Computed values

C₁₆H₁₁N₃O₂ (space group #2) by r²SCAN + spin-orbit coupling → valence spin splitting 0.00 meV, valence spin splitting coefficient α 0.00 eV Å, conduction spin splitting 0.00 meV, conduction spin splitting coefficient α 0.00 eV Å
C₆H₂₁BN₃P (space group #9) by r²SCAN + spin-orbit coupling → valence spin splitting 1 meV, conduction spin splitting 0.00 meV
BaSiSe₃ (space group #14) by r²SCAN + spin-orbit coupling → valence spin splitting 0.00 meV, valence spin splitting coefficient α 0.00 eV Å, conduction spin splitting 0.00 meV, conduction spin splitting coefficient α 0.00 eV Å
Hf3Ni4Bi2Sb2 (space group I-42m) by r²SCAN + spin-orbit coupling → valence spin splitting 33 meV, valence spin splitting coefficient α 0.54 eV Å, conduction spin splitting 0.00 meV, conduction spin splitting coefficient α 0.22 eV Å
Rb4BeBr6 (space group Cm) by r²SCAN + spin-orbit coupling → valence spin splitting 7 meV, valence spin splitting coefficient α 0.12 eV Å, conduction spin splitting 0.00 meV
YBiOS₂ (space group #129) by r²SCAN + spin-orbit coupling → valence spin splitting 0.00 meV, valence spin splitting coefficient α 0.00 eV Å, conduction spin splitting 0.00 meV, conduction spin splitting coefficient α 0.00 eV Å
Ca₂AlGeP (space group #11) by r²SCAN + spin-orbit coupling → valence spin splitting 0.00 meV, valence spin splitting coefficient α 0.00 eV Å, conduction spin splitting 0.00 meV, conduction spin splitting coefficient α 0.00 eV Å
Cu₂ZnSiSe₃S (space group #8) by r²SCAN + spin-orbit coupling → valence spin splitting 1 meV, valence spin splitting coefficient α 0.08 eV Å, conduction spin splitting 2 meV, conduction spin splitting coefficient α 0.19 eV Å